Computed values

HSE06 run on rhombohedral indium gallium zinc oxide (ZnInGaO₄) (space group R3m, No. 160), Coᵢ (remark: a lower state may be missing; a charge may not be stable; a further charge may be stable; this method missed its lab check) finished: maximum stable charge state = 3 e
DD-RSH-CAM run on cubic InAl₃P₄ (indium aluminum phosphide) (space group P4̄3m, No. 215), Au_Al, atomically ordered alloy (remark: a charge may not be stable) finished: maximum stable charge state = 2 e
HSE06 run on Aurivillius-phase strontium bismuth tantalate (space group Cmc2₁, No. 36), B_O, site 8b, first coordination shell 1 × Ta, average site–Ta distance 1.89 Å (remark: a charge may not be stable; a lower state may be missing) finished: maximum stable charge state = 5 e, lowest stable charge state = -3 e
HSE06 run on orthorhombic MgZnO₂ (magnesium zinc oxide) (space group Pmc2₁, No. 26), Pt_Mg, atomically ordered alloy finished: maximum stable charge state = 2 e
r²SCAN+rVV10 with HSE06 band edges run on rhombohedral bismuth telluride, I_Te, site 3a, first coordination shell 6 × Bi, average site–Bi distance 3.27 Å (remark: a further charge may be stable; this method missed its lab check) finished: maximum stable charge state = 1 e, lowest stable charge state = 0.00 e
DD-RSH-CAM run on cubic Mg₃CdTe₄ (magnesium cadmium telluride) (space group P4̄3m, No. 215), Nb_Cd, atomically ordered alloy (remark: a charge may not be stable) finished: maximum stable charge state = 2 e, lowest stable charge state = -1 e
r²SCAN+rVV10 with HSE06 band edges run on BiSbTe3 (space group P2/m), Ba on Bi's site, an ordered alloy (remark: this method missed its lab check) finished: maximum stable charge state = 0.00 e, lowest stable charge state = -1 e
HSE06 run on wurtzite beryllium oxide, Br_O (remark: a further charge may be stable; this method missed its lab check) finished: maximum stable charge state = 1 e, lowest stable charge state = -1 e
DD-RSH-CAM run on cubic InAl₃As₄ (indium aluminum arsenide) (space group P4̄3m, No. 215), K_In, atomically ordered alloy (remark: a charge may not be stable) finished: maximum stable charge state = 2 e
HSE06 run on 2H-molybdenum diselenide, Au_Mo (remark: a further charge may be stable) finished: maximum stable charge state = 1 e
DD-RSH-CAM run on Ga3AlP4 (space group P-43m), interstitial Ta, an ordered alloy (remark: a lower state may be missing; a charge may not be stable; a further charge may be stable; this method missed its lab check) finished: maximum stable charge state = 4 e
HSE06 run on orthorhombic antimony trisulfide, Bi_S, Wyckoff 4c, CN = 3 (Sb), d_avg = 2.75 Å (remark: a charge may not be stable; not checked against measurements) finished: maximum stable charge state = 7 e